Calculated properties

Q: What does rev-vdW-DF2 give for Mo(N(CH3)2)3(NH3)* → Mo(N(CH3)2)3(NH2)* + H* on Mo/N-terminated β-Mo2N(001) (remark: the barrier may be too low, as DFT didn't follow the whole path)?
A: The N-H distance in the transition state (breaking bond) is 1.31 Å, the magnitude of the transition state's imaginary frequency (rigid slab) is 1220 cm-1, the net Bader charge on the adsorbate in the transition state is -0.75 e and the zero-point correction to the forward barrier is -0.09 eV.

Task: estimate the rev-vdW-DF2 result for the reaction of adsorbed NH3 with adsorbed bromine to form adsorbed NH2 and adsorbed HBr on Mo/Si-terminated tetragonal MoSi2(110).
Answer: N-H distance in the transition state (breaking bond) 1.71 Å, H-Br distance in the transition state (forming bond) 1.53 Å, magnitude of the transition state's imaginary frequency (rigid slab) 358 cm-1, net Bader charge on the adsorbate in the transition state -0.67 e and zero-point correction to the forward barrier -0.17 eV